Simulation summary

near-interfacial In vacancy in the Al2O3/In0.5Ga0.5As(001) heterostructure (As-terminated substrate), distance 2.3 Å into In0.5Ga0.5As from interface 2, As-terminated (001) lower face of In0.5Ga0.5As meeting Al2O3, site coordinated by 4 As
functional: DFT-r2SCAN
remark: one site in one model; one charge is only metastable; the defect moves or rebonds away from this site; includes a wider rearrangement of the stack; the same calculation in HSE06 missed its lab check
+1/-2 trap level above the In0.5Ga0.5As valence band edge: 0.58 eV
-1/-2 trap level above the In0.5Ga0.5As valence band edge: 0.47 eV